DFT results

[RPBE] Mo3Co2Si3 (space group Cmcm, no. 63): N(E) within ~0.4 eV of EF = 0.802 states/eV per atom
[MS2] tetragonal WSi2 (space group I4/mmm, no. 139), Ni-on-Si substitution (NiSi), 25% Ni doping, -3.6% biaxial strain in the (001) plane: N(E) within ~0.4 eV of EF = 0.744 states/eV per atom
[DFT (PBEsol)] SrCaTiRuO6 (space group Pmmm, no. 47): N(E) within ~0.4 eV of EF = 0.343 states/eV per atom, spin polarization around the Fermi energy = -1.44 %, highest spin magnetic moment among all atomic sites = 0.069 Bohr magnetons
[DFT-LDA] Ti3NiSi4 (space group Pm, no. 6), neutral Ti self-interstitial (Ti_i), supercell of 32 atoms (remark: doubtful: the average over energy may be far from the value at the Fermi level itself, and can even change the other way): N(E) within ~0.4 eV of EF = 0.544 states/eV per atom
[DFT (PBEsol)] HfTa4C5 (space group R-3m, no. 166): N(E) within ~0.4 eV of EF = 0.283 states/eV per atom, VRH shear modulus G = 223.7 GPa, aggregate Young's modulus Y (VRH) = 545.7 GPa, elastic stiffness c11 = 604.5 GPa, elastic stiffness c12 = 162.2 GPa, elastic stiffness c13 = 205.1 GPa [lab value: HfTa4C5 (Fm-3m): Young's modulus = 459 GPa (ceramic, hot-pressed, 6.6% porosity)]
[DFT (PBEsol)] CuIn2S4 (space group I41/amd), Mn substituting for In, 1 in 8 (remark: doubtful): N(E) within ~0.4 eV of EF = 0.437 states/eV per atom, spin polarization around the Fermi energy = 6.15 %
[DFT (PBE)] FeNi2ZnAl2 (space group Pm, no. 6): N(E) within ~0.4 eV of EF = 0.611 states/eV per atom, spin polarization around the Fermi energy = -11.93 %, highest spin magnetic moment among all atomic sites = 0.784 Bohr magnetons
[DFT (PBEsol)] ordered Hf0.75Zr0.25N (space group P4/mmm, no. 123), O-on-N substitution (ON) (next to 2 Hf and 4 Zr), 1/16 substitution: N(E) within ~0.4 eV of EF = 0.325 states/eV per atom